First-principles data

We ran HSE06 on the (010) surface plane of double perovskite La$_{2}$NiTiO$_{6}$ (11.1 Å film) and found that its largest spin moment on one atom is 1.735 μB.
We ran BEEF-vdW on RbTbZnTe$_{3}$ in Cmcm (remark: not the ground state) and found that its largest spin moment on one atom is 5.654 μB.
We ran BEEF-vdW on Ni incorporated on the Co sublattice (11-fold site) in MnCo$_{5}$Ge$_{3}$ in P6$_{3}$/mcm (1 in 20) (remark: not the ground state) and found that its largest spin moment on one atom is 2.794 μB.
We ran DD-PBE0 on H substituting for O (3-fold site) in M-YTaO4 in C2/c (1 in 16) (remark: doubtful: differences from other cells or methods may come from unequal k-meshes, smearings or other settings) and found that its largest spin moment on one atom is 0.368 μB.
When a neutral Ga-on-Te antisite (site 6 of 6) in a sheet of InGa2Te3 (36-atom cell) is calculated with HSE03, the largest spin moment on one atom is 0.136 μB.
When TiBiSe$_{2}$ in P-6m2 is calculated with HSE06, the largest spin moment on one atom is 0.739 μB.
We ran PBEsol on the (110) surface of Cs2MnBr6 in Fm-3m (11.2 Å film) and found that its largest spin moment on one atom is 2.963 μB.
We ran rMGGAC on Zr substituting for Al (site 1 of 2) in SrAl4O7 in C2/c (1 in 8) (remark: doubtful: differences from other cells or methods may come from unequal k-meshes, smearings or other settings) and found that its largest spin moment on one atom is 0.508 μB.